{"formula": "[Al(NMe2)3]2 adsorbed on hydroxylated α-Al2O3(0001), with 15.3 bridging OH per nm²", "case": "non-dissociative adsorption, θ = 0.73 nm⁻²", "xc": "RPBE-D3//r2SCAN+rVV10", "remark": "not checked against measurements", "adsorption energy (negative if bound) [eV]": -1.09}
{"formula": "H₂S(ads) on bare monoclinic-phase WO₃(001)", "case": "non-dissociative adsorption, θ = 0.92 nm⁻²", "xc": "r2SCAN+rVV10", "remark": "not checked against measurements", "adsorption energy (negative if bound) [eV]": -0.88}